DFT results

| compound | space group | system | functional | remark | result | measured |
|---|---|---|---|---|---|---|
| hexagonal PdPt5 | P-6m2 | - | SevenNet-l3i5 (machine-learned potential) | - | modulus of rigidity (Hill average) 58.55 GPa; Young's modulus (Voigt–Reuss–Hill average) 161.0 GPa; elastic stiffness constant C11 321.4 GPa; elastic stiffness constant C12 196.5 GPa; elastic stiffness constant C13 155.5 GPa; elastic stiffness constant C33 287.2 GPa | - |
| monoclinic Co2PtNiSi4 | Pm | +1.2% strain applied along the [010] axis | DFT (r2SCAN) | - | distance from nickel to the furthest atom in its first coordination sphere 2.827 Å; average strain perpendicular to the loading direction -0.387 % | - |
| 3R-tungsten disulfide | - | - | GW (G0W0 from PBE) | - | calculated band-gap energy 1.30 eV | optical gap 2.07 eV (3R) |
| C3Si | P3m1 | +1.2% shear strain between [0001] and [1-100] | GW (G0W0 from PBE) | - | calculated minimum vertical band gap 4.537 eV | - |
| V6O13 | C2/m | -0.5% biaxial strain in the (001) plane | CHGNet 0.3.0 (machine-learned potential) | - | energy relative to the unstrained structure 0.516 meV atom⁻¹; average in-plane normal stress (+ tensile, − compressive) -1.331 GPa | - |
| Bi2InSbSe6 | - | sheet | HSE06@PBE | doubtful | electron affinity (EA) 4.51 eV | - |
| rhombohedral Mn3SnN | R-3m | +1.6% (0001) biaxial strain | MACE-MPA-0 (machine-learned potential) | - | atomic volume 12.8 Å³/atom | - |
| trigonal BAlAsSb | P3m1 | external pressure of 4 GPa | DFT (PBEsol) | - | lattice constant a 3.758 Å; lattice constant c 25.58 Å; D_calc 4.979 g/cc; mean NN distance 2.281 Å | - |